Calculated properties

thermal ALD of Ru on Ru(0001) from Ru(tmm)(CO)3, then N2H4, doses: 10 Pa for 2 s then 100 Pa for 10 s, with 5 s purges, tmm: trimethylenemethane | a mean-field microkinetic model on RPBE//rev-vdW-DF2 (worse than guessing on published processes) (remark: this model missed its lab check; the model has no sink for the precursor's carbon, so any that stays limits growth; self-limited growth) | net Ru GPC at 400 °C 1.5 atoms/nm²